{"compound": "Ti5S8", "space_group": "C2/m", "method": "vdW-DF-C09", "density of electronic states g(E) within roughly 0.4 eV on either side of the Fermi level [states/eV per atom]": 0.519}
{"compound": "B-phase vanadium dioxide(100) surface", "system": "17.2 Å film", "method": "GGA-PBE", "density of electronic states g(E) within roughly 0.4 eV on either side of the Fermi level [states/eV per atom]": 0.416, "spin polarisation in the vicinity of the Fermi level [%]": 84.52, "maximum spin magnetic moment on a single atom [Bohr magnetons]": 1.062}
{"compound": "Th4As3PTe4", "space_group": "I-42m", "method": "GGA-PBEsol", "density of electronic states g(E) within roughly 0.4 eV on either side of the Fermi level [states/eV per atom]": 0.297, "G_H [GPa]": 40.35, "Young's modulus E in the Hill approximation [GPa]": 104.5, "frequency of the highest optical mode at Γ in the computed cell [cm-1]": 280.4, "ν_VRH": 0.296, "polycrystalline longitudinal sound velocity [km s⁻¹]": 3.938}
{"compound": "ordered Hf0.5Ti0.5Si", "space_group": "Pmn21", "method": "r²SCAN", "density of electronic states g(E) within roughly 0.4 eV on either side of the Fermi level [states/eV per atom]": 0.311}
{"compound": "ZnB2CSi", "space_group": "Pmn21", "method": "GGA-PBEsol", "density of electronic states g(E) within roughly 0.4 eV on either side of the Fermi level [states/eV per atom]": 0.130}
{"compound": "TiCo4Al", "space_group": "F-43m", "system": "substitutional lead on the aluminum site (PbAl), 1 in 4", "method": "r²SCAN", "density of electronic states g(E) within roughly 0.4 eV on either side of the Fermi level [states/eV per atom]": 0.981, "spin polarisation in the vicinity of the Fermi level [%]": -42.25, "maximum spin magnetic moment on a single atom [Bohr magnetons]": 1.488}
{"compound": "Cr3Si-type triniobium aluminide", "method": "GGA-PBEsol", "density of electronic states g(E) within roughly 0.4 eV on either side of the Fermi level [states/eV per atom]": 1.285, "frequency of the highest optical mode at Γ in the computed cell [cm-1]": 297.8}
{"compound": "Ta2NbC3", "space_group": "C2/m", "system": "substitutional sulfur on the carbon site (SC) (site 2 of 2), 1 in 15", "method": "optB88-vdW", "density of electronic states g(E) within roughly 0.4 eV on either side of the Fermi level [states/eV per atom]": 0.347}
{"compound": "TiTaCo6", "space_group": "P4/mmm", "method": "r²SCAN", "density of electronic states g(E) within roughly 0.4 eV on either side of the Fermi level [states/eV per atom]": 0.936}
{"compound": "ordered Sn0.5Ge0.5", "space_group": "C2/m", "system": "under +4.5% of biaxial strain in the (010) plane", "method": "GGA-PBE", "density of electronic states g(E) within roughly 0.4 eV on either side of the Fermi level [states/eV per atom]": 0.461}
{"compound": "CdIrO3", "space_group": "Cmcm", "method": "r²SCAN", "density of electronic states g(E) within roughly 0.4 eV on either side of the Fermi level [states/eV per atom]": 0.323, "spin polarisation in the vicinity of the Fermi level [%]": -54.54, "maximum spin magnetic moment on a single atom [Bohr magnetons]": 0.612}
{"compound": "rock salt tin antimonide", "space_group": "Fm-3m", "system": "substitutional arsenic on the tin site (AsSn), 1 in 16", "method": "GGA-PBEsol", "density of electronic states g(E) within roughly 0.4 eV on either side of the Fermi level [states/eV per atom]": 0.471}
{"compound": "rock salt vanadium monocarbide", "method": "RPBE+U", "density of electronic states g(E) within roughly 0.4 eV on either side of the Fermi level [states/eV per atom]": 0.540}
{"compound": "Si2CGe", "space_group": "R3m", "system": "neutral vacant silicon site (VSi) (4-fold site), 28-atom cell", "method": "r²SCAN", "density of electronic states g(E) within roughly 0.4 eV on either side of the Fermi level [states/eV per atom]": 0.076}
{"compound": "CoNiSi4", "space_group": "R-3m", "method": "DFT-LDA", "density of electronic states g(E) within roughly 0.4 eV on either side of the Fermi level [states/eV per atom]": 0.207}
{"compound": "ScTaPbGe3", "space_group": "C2", "method": "GGA-PBE", "density of electronic states g(E) within roughly 0.4 eV on either side of the Fermi level [states/eV per atom]": 0.424}
{"compound": "Fe3Co2Ni", "space_group": "P4/mmm", "system": "Pt substituting for Fe (next to 4 Co, 6 Fe and 4 Ni), 8.33% Pt", "method": "AM05", "density of electronic states g(E) within roughly 0.4 eV on either side of the Fermi level [states/eV per atom]": 0.952, "spin polarisation in the vicinity of the Fermi level [%]": -64.80, "cell spin magnetic moment [Bohr magnetons]": 46.99, "maximum spin magnetic moment on a single atom [Bohr magnetons]": 2.811}
{"compound": "Ru3Rh2Al5", "space_group": "C2/m", "method": "GGA-PBE", "remark": "doubtful", "density of electronic states g(E) within roughly 0.4 eV on either side of the Fermi level [states/eV per atom]": 0.446}
{"compound": "Ta3WN4", "space_group": "P-6m2", "method": "r²SCAN", "density of electronic states g(E) within roughly 0.4 eV on either side of the Fermi level [states/eV per atom]": 0.265}
{"compound": "PtCd2Zn", "space_group": "P4/mmm", "method": "revPBE", "density of electronic states g(E) within roughly 0.4 eV on either side of the Fermi level [states/eV per atom]": 0.346}
{"compound": "Si2GeSn", "space_group": "P3m1", "system": "neutral Si vacancy (next to 1 Si and 3 Sn), 36-atom cell", "method": "GGA-PBEsol", "density of electronic states g(E) within roughly 0.4 eV on either side of the Fermi level [states/eV per atom]": 0.175}
{"compound": "NbMoS4", "space_group": "P-6m2", "system": "neutral antisite niobium on the molybdenum sublattice (NbMo), 24-atom cell", "method": "PBE+D3(BJ)", "remark": "doubtful", "density of electronic states g(E) within roughly 0.4 eV on either side of the Fermi level [states/eV per atom]": 0.487}
{"compound": "Nb2W2S5TeSe2", "space_group": "Pm", "method": "PBE+D3(BJ)", "remark": "doubtful: the average over energy may be far from the value at the Fermi level itself, and can even change the other way", "density of electronic states g(E) within roughly 0.4 eV on either side of the Fermi level [states/eV per atom]": 0.341}
{"compound": "MoAl5", "space_group": "P-1", "method": "GGA-PBEsol", "density of electronic states g(E) within roughly 0.4 eV on either side of the Fermi level [states/eV per atom]": 0.245}